Calculated properties

zinc-blende GaAs, Ga$_{As}$-Zn$_{Ga}$ pair, charge 0, spin 1/2, about Cs symmetry, nucleus: As with 4 Ga at 2.45 to 2.46 Å, 4.02 Å from the atom with the most spin, mean of 2 alike / HSE (remark: probably depends on the cell's size; the isotropic part lacks core polarization; in a test radical the isotropic part was over 25% off the all-electron value) / isotropic part of the ⁷⁵As hyperfine interaction: 30.4 MHz / ⁷⁵As anisotropic hyperfine constant b (A∥ = a + 2b): 24.1 MHz